Within r²SCAN+D3(BJ), La$_2$H$_2$ClI$_3$ (space group P3m1) (keeping the Y$_2$H$_2$ClI$_3$ lattice) (remark: without LO-TO splitting) is found to have a highest zone-center phonon of 1195 cm-1. Within HSE, SrCaPtCu (space group F$\bar{4}$3m) is found to have a density of states within about 0.2 eV of the Fermi level of 0.423 states/eV per atom and a mean Fermi velocity of 6.938 10⁵ m/s. Within rVV10, Li$_2$HfCl$_6$ (space group R$\bar{3}$) (uniaxial [11$\bar{2}$0] strain of -3%) is found to have a lowest optical phonon at the zone centre (negative if imaginary) of 82.94 cm⁻¹. Within GGA-PBEsol, In2AlGaB2Sb6 (space group P1) (remark: without LO-TO splitting) is found to have a highest zone-center phonon of 546 cm-1.